Computed values

InN(000-1) with adsorbed H, reaction Al(CH3)3(g) + H* → Al(CH3)2* + CH4(g) (exchange with a surface group; the molecule's C atom bonds to the surface group's H atom, and the rest of the molecule stays on the surface) at a surface N atom, H on three top atoms in four, 1.30 nm² cell; r2SCAN+rVV10; R(C-H) in the transition-state geometry, new bond 1.29 angstrom; R(Al-C) in the transition-state geometry, bond broken 2.34 angstrom; R(N-H) in the transition-state geometry, bond broken 1.48 angstrom; minimum possible magnitude of the imaginary frequency at the saddle point 1116 1/cm